Calculated properties

TbRhIn₅ [P4/mmm, #123] by r²SCAN -> occupation n_5d per Tb atom 2.5, occupied Tb 5d band center relative to the Fermi level -2.48 eV, occupation n_4d per Rh atom 8.5, occupied Rh 4d band center relative to the Fermi level -2.58 eV, occupation n_5s per In atom 1.1, occupied In 5s band center relative to the Fermi level -5.96 eV
Cr₂Zn₂Al₇ [C2/m, #12] by r²SCAN -> intraband plasma frequency 2.38 eV, rms band velocity at the Fermi level 2.93 ×10⁵ m/s, interconnect figure of merit ρλ 28.2 ×10⁻¹⁶ Ω m², minimum plasma frequency 2.16 eV, largest intraband plasma frequency 2.60 eV, figure of merit ρλ along the optimal transport axis 24.5 ×10⁻¹⁶ Ω m²
RuP₃O₉ [P2₁/c, #14] by r²SCAN -> m_e* 10.00 m_e
Cd(BF₄)₂ [C2/c, #15] by r²SCAN -> average atomic basin volume of cadmium from Bader analysis 13.6 Å3, average atomic basin volume of boron from Bader analysis 1.0 Å3, average atomic basin volume of fluorine from Bader analysis 14.5 Å3
V₈Mo [I4/mmm, #139] by r²SCAN -> volume 13.6 Å³/atom
Ta₁₄WFe [Cmmm, #65] by r²SCAN -> average atomic basin volume of tantalum from Bader analysis 17.4 Å3, average atomic basin volume of tungsten from Bader analysis 20.1 Å3, average atomic basin volume of iron from Bader analysis 15.3 Å3
Eu2Mg3H10 [C2/m] by r²SCAN with spin–orbit coupling -> magnetic polarization J (spin only) 0.99 T
YbCuGa₃ [C2/m, #12] by r²SCAN -> unscreened Drude plasma energy 5.04 eV, smallest principal Drude plasma energy ħω_p 4.86 eV, lowest plasmon energy ħω_pl 13.83 eV, −Re(ε)/Im(ε) at a wavelength of 633 nm 0.04, absorptance averaged over the solar spectrum in the opaque limit 36 %, luminous transmittance of a 10 nm thick film 22 %
LaCo₄Al [Cmmm, #65] by r²SCAN -> orbital-resolved DOS at E_F for La 5d (eV⁻¹ per La atom) 0.47, orbital-resolved DOS at E_F for La 4f (eV⁻¹ per La atom) 0.055, orbital-resolved DOS at E_F for Co 3d (eV⁻¹ per Co atom) 0.45, orbital-resolved DOS at E_F for Al 3p (eV⁻¹ per Al atom) 0.35
FrFe(SeO₄)₂ [R3̄, #148] by r²SCAN+U -> average atomic basin volume of francium from Bader analysis 42.5 Å3, average atomic basin volume of iron from Bader analysis 7.5 Å3, average atomic basin volume of selenium from Bader analysis 8.4 Å3, average atomic basin volume of oxygen from Bader analysis 16.4 Å3
Ra₂YbAmO₆ [Fm3̄m, #225] by r²SCAN -> minimum Am–O interatomic distance 2.13 Å, minimum Yb–O interatomic distance 2.21 Å, minimum Ra–O interatomic distance 3.07 Å
YSe3O9 [Cc] by r²SCAN -> minimum Se–O interatomic distance 1.61 Å, minimum Y–O interatomic distance 2.22 Å